First-principles data

r²SCAN predicts that Al4LaSi3 (P21/c) has a ρ_calc of 3.31 g/cm3, a ΔE vs. competing phases of 80 meV/atom, an E_coh of 4.24 eV per atom and a DOS at the Fermi level of 0.30 per eV per atom.